Calculated properties

HSE03 run on Ga2 Pd9 Ta1 (I4/mmm, no. 139) finished: electronic density of states near the Fermi level (within about 0.4 eV) = 0.300 states/eV per atom
r2SCAN+D3(BJ)-ATM run on Ag2 Al2 Y1 (Fmmm, no. 69) finished: electronic density of states near the Fermi level (within about 0.4 eV) = 0.454 states/eV per atom
DFT (PBEsol) run on Cr1 Fr1 N2 (Fd3̄m, no. 227), neutral interstitial chromium, 32-atom cell finished: electronic density of states near the Fermi level (within about 0.4 eV) = 0.436 states/eV per atom, DOS spin polarization near EF = -1.05 %, net spin magnetic moment per cell = 2.697 μB, largest on-site spin moment = 2.238 μB
BEEF-vdW run on TaTi4C5 (I4/m), neutral Ti vacancy, 30-atom cell finished: electronic density of states near the Fermi level (within about 0.4 eV) = 0.277 states/eV per atom
r2SCAN+SOC run on Rh3 Zn1 (I4/mmm, no. 139) finished: electronic density of states near the Fermi level (within about 0.4 eV) = 0.815 states/eV per atom
DFT (PBEsol) run on Ag1 O3 Pd1 (Cmmm, no. 65), neutral palladium on the silver site (8-fold site), 30-atom cell (remark: doubtful: the average over energy may be far from the value at the Fermi level itself, and can even change the other way) finished: electronic density of states near the Fermi level (within about 0.4 eV) = 0.417 states/eV per atom
rMS-RPBEl run on Ag6 Sb1 Sn1 (P4/mmm, no. 123) finished: electronic density of states near the Fermi level (within about 0.4 eV) = 0.278 states/eV per atom
DFT (r2SCAN) run on Co1 Ir1 O8 Rh2 (Cmmm, no. 65), neutral oxygen vacancy (next to 1 Co and 2 Rh), 24-atom cell finished: electronic density of states near the Fermi level (within about 0.4 eV) = 0.554 states/eV per atom
DFT (r2SCAN) run on Cu1 La1 Ni3 (Imma, no. 74), neutral nickel vacancy (6-fold site), 30-atom cell finished: electronic density of states near the Fermi level (within about 0.4 eV) = 0.824 states/eV per atom
hybrid DFT (HSE06) run on Co2ZrTi2Ge4 (C2/m) finished: electronic density of states near the Fermi level (within about 0.4 eV) = 0.429 states/eV per atom
rVV10 run on S3 Te1 V1 W1 (P3m1, no. 156), neutral sulfur vacancy (site 5 of 6), 36-atom cell finished: electronic density of states near the Fermi level (within about 0.4 eV) = 0.363 states/eV per atom, DOS spin polarization near EF = -7.04 %, net spin magnetic moment per cell = 3.932 μB, largest on-site spin moment = 0.697 μB
hybrid DFT (HSE06) run on As2 Rb3 (C2/c, no. 15), neutral interstitial lithium, 30-atom cell finished: electronic density of states near the Fermi level (within about 0.4 eV) = 0.647 states/eV per atom